Crystal & Symmetry & System & Functional & Remark & Result \\
\hline
α-Al2O3 & R-3c & Ga on Al's site, charge -1, spin 1/2, about C3 symmetry, nucleus: Al with 6 O at 1.85 to 1.99 Å, 3.37 Å from the atom with the most spin, mean of 3 alike & r²SCAN on HSE06 geometries & this charge is never the stable one & quadrupole coupling eQVzz/h of ²⁷Al -5.12 MHz; net spin on the atom (in its Voronoi cell) 0.002 electrons \\
2H-aluminum nitride & - & H$_{\mathrm{i}}$-V$_{\mathrm{Al}}$, charge -1, spin 1/2, about Cs symmetry, nucleus: Al with 4 N at 1.89 to 1.91 Å, 2.8 Å from the atom with the most spin & HSE06 & - & quadrupole coupling eQVzz/h of ²⁷Al 2.36 MHz; field-gradient asymmetry η 0.42; net spin on the atom (in its Voronoi cell) -0.002 electrons; net p spin on the atom (in its PAW sphere) -0.002 electrons \\